Calculated properties

* Y3Sb2P (Immm): PW91 (remark: doubtful: it includes the strain energy of another functional's geometry) enthalpy of mixing ΔH_mix from the Fm-3m end members YSb and YP 48.05 meV per atom